When GeH3Cl [Cmc21] (+2% biaxial strain in the (001) plane, other dimensions held) is calculated with rVV10, the total energy per atom referenced to zero strain is 0.818 meV per atom and the average in-plane stress (tensile positive) is 0.394 GPa.
When double perovskite Ba2YNbO6 (+2.4% biaxial strain in the (001) plane) is calculated with TPSS (remark: doubtful), the direction-averaged hole mass mh (harmonic mean) is 1.489 m0.
When delafossite CuInO2 [No. 166] (+2.25% shear strain between [0001] and [11-20]) is calculated with HSE06, the electron effective mass is 0.46 m0.
When CuCN [No. 183] (+2.4% biaxial strain in the (11-20) plane) is calculated with PBEsol, the direction-averaged hole mass mh (harmonic mean) is 2.163 m0, the total energy per atom referenced to zero strain is 16.12 meV per atom and the average in-plane stress (tensile positive) is 7.447 GPa.